{"formula": "Zn3Cu6As4S12", "sg": "P1, triclinic", "xc": "r2SCAN+rVV10", "calculated energy band gap [eV]": 1.0}